r2SCAN run on trigonal Sr3Rh2Pd2As4 (P-3m1, #164) finished: minimum rhodium–arsenic bond distance d_min = 2.38 Å, minimum palladium–arsenic bond distance d_min = 2.43 Å, minimum strontium–arsenic bond distance d_min = 3.23 Å, minimum strontium–palladium bond distance d_min = 3.28 Å
r2SCAN run on Zr2IrGe2 (C2/m) finished: occupation n_4d per Zr atom = 3.0, barycentre of the filled part of the Zr 4d band referenced to the Fermi energy = -2.37 eV, occupation n_5d per Ir atom = 8.0, barycentre of the filled part of the Ir 5d band referenced to the Fermi energy = -3.36 eV, occupation n_4s per Ge atom = 1.3, barycentre of the filled part of the Ge 4s band referenced to the Fermi energy = -9.46 eV